Simulation summary

According to transition-state theory on rev-vdW-DF2//r2SCAN+rVV10, the reaction [CH3S]* + Hf(NMe2)4 → NMe2* + [CH3S]Hf(NMe2)3 (Hf(NMe2)4 = tetrakis(dimethylamido)hafnium) at a full inhibitor layer of methanethiol (bound by MeSH + OH* → CH3S* + H2O; 3.3 per nm²), less one molecule per cell, on amorphous HfO₂ with 6.7×10¹⁴ OH/cm² (1.19 nm² surface unit cell, gas-phase pressure of 10 Pa) (remark: not checked against measurements; from a constrained structure, not a true saddle; in the adsorbed product the ligand only bridges to the surface; one patch of a glass that a learned potential made; the products lie above the transition state; with estimated vibrations) has a log10 of the net rate per site in s⁻¹ at 150 °C, ignoring competing reactions of 0.2, a log10 of the net rate per site in s⁻¹ at 250 °C, ignoring competing reactions of 0.5 and a log10 of the net rate per site in s⁻¹ at 350 °C, ignoring competing reactions of 0.3.

According to RPBE//rev-vdW-DF2, AlH(CH₃)₂* → Al(CH₃)₂* + H* on the Al-terminated θ-CuAl₂(001) surface (remark: this method puts whole depositions too far uphill) has a surface reaction energy ΔE, each adsorbate in its own cell of 0.51 eV.

At the DFT-r2SCAN level, cobalt on the carbon site (CoC) in 4H-silicon carbide (space group P6₃mc, No. 186) (4H, C k site, -1 charge state, off-center Co, resembling a vacancy–interstitial pair) shows a Co off-centering distance d_off of 1.59 Å.

According to rev-vdW-DF2, CH₂CH(ads) → C₂H₂(ads) + H(ads) on the W(110) surface has a dTS(C-H), breaking bond of 1.23 Å, a magnitude of the imaginary frequency at the transition state in the rigid-slab approximation of 206 cm⁻¹, a net adsorbate charge at the transition state from Bader analysis of -1.13 e and an E_ZPE(TS) − E_ZPE(IS) of -0.04 eV.